Simulation summary

Crystal, Theory, Mean density of states in a window of roughly ±0.2 eV centred on EF [states/eV per atom], Mean carrier speed at the Fermi energy [10⁵ m/s], Isotropic shear modulus μ (Hill approximation) [GPa], Aggregate Young's modulus Y (VRH) [GPa], C11 [GPa], C12 [GPa]
L12 LaPd3, GGA-PBE, 0.254, 7.339, 46.37, 121.7, 163.0, 80.13